Computed values

DFT (PBEsol) run on SrScGa2 (space group Amm2) finished: density of states N(E) averaged over approximately EF ± 0.2 eV = 0.691 states/eV per atom, mean magnitude of the group velocity on the Fermi surface = 3.341 10⁵ m/s, GH = 25.36 GPa, Hill Young's modulus EH = 63.11 GPa, direction-averaged Drude plasma frequency = 3.035 eV, bulk resistivity × MFP, directional mean = 19.89 10⁻¹⁶ Ω m²
PBEsol+SOC run on Sc3MgIn2 (space group P4/mmm) finished: density of states N(E) averaged over approximately EF ± 0.2 eV = 0.758 states/eV per atom
r2SCAN meta-GGA run on Ba2AgAu4Bi3 (space group P-4m2) finished: density of states N(E) averaged over approximately EF ± 0.2 eV = 0.301 states/eV per atom
r2SCAN+SOC run on TiNiAg (space group I4mm) finished: density of states N(E) averaged over approximately EF ± 0.2 eV = 0.388 states/eV per atom